First-principles data

At the HLE17 level, SrRhNiSb$_2$(100) (P4/nmm) (thickness t = 8.9 Å) shows a calculated band gap of 0.00 eV. At the WC level, MoNi2Si3 (R3m) shows a calculated band gap of 0.00 eV.